DFT results

When BaPbO3 in Pnma is calculated with r2SCAN+rVV10, the bulk elastic modulus is 86 GPa. We ran r2SCAN+rVV10 on La3Ni4P4 (lanthanum nickel phosphide) in Immm and found that its bulk elastic modulus is 125 GPa. We ran r²SCAN on MgAl10O16 (magnesium aluminum oxide) in R3m and found that its bulk elastic modulus is 210 GPa. We ran r²SCAN on cadmium metavanadate in Pnma and found that its bulk elastic modulus is 97 GPa. We ran r²SCAN on intermetallic Dy2Ir2Zn in Immm and found that its bulk elastic modulus is 132 GPa. When L10 CdPt is calculated with r²SCAN, the bulk elastic modulus is 159 GPa. We ran r2SCAN+U on NaV2O4 (sodium vanadium oxide) in Pmmn and found that its bulk elastic modulus is 86 GPa. When intermetallic ReMnIr6 in P-6m2 is calculated with r²SCAN, the bulk elastic modulus is 340 GPa.